Calculated properties

F trapped at a vacancy of N in Ti2AlN (P63/mmc) was studied in RPBE on rescaled r2SCAN geometries (remark: not checked against measurements), where its common logarithm of the vacancy content per matrix atom that puts half of the F in F–vacancy complexes at 100 °C equals -12.0, its common logarithm of the vacancy content per matrix atom that puts half of the F in F–vacancy complexes at 400 °C equals -6.8 and its common logarithm of the vacancy content per matrix atom that puts half of the F in F–vacancy complexes at 800 °C equals -4.4.
An ordered monolayer of the amine C6H7N (R-NH2 → RNH2*, R = phenyl) on clean Cu(110) (3.72 molecules per square nanometre, with 1 in the computational cell) was studied in rev-vdW-DF2 (remark: not checked against measurements), where its substrate workfunction (WF) before SAM deposition equals 4.74 eV.
Within HSE06 hybrid DFT, the (Mg(Si) + Mg(Si)) complex in 4H-SiC (#186) (4H polytype, q = 0, S = 2, h and k sites of the Si sublattice, near-C1 symmetry) (remark: such values missed their lab check; a state with opposed spins is lower; the ground state is unsure; not corrected for spin contamination; values under 150 MHz may be the supercell's) is found to have a DSS of 483 MHz and a magnitude of the zero-field splitting parameter E (spin-spin contribution only) of 13 MHz.
Within r2SCAN+rVV10//rev-vdW-DF2, N2H4* → 2 NH2* on O-precovered Ru(10-15) (8.9 O/nm²) (A = 1.35 nm²) (remark: the same calculation in rev-vdW-DF2 missed its lab check on clean surfaces' barriers; the layer rearranges into a higher form than its reference, and a lower one may exist; the search may have missed a lower arrangement of the layer) is found to have an activation barrier relative to the adsorbed reactant of 1.28 eV, a transition-state energy relative to the separately adsorbed products of 2.07 eV and an ETS(covered) − ETS(clean), both relative to the gas phase of 0.74 eV.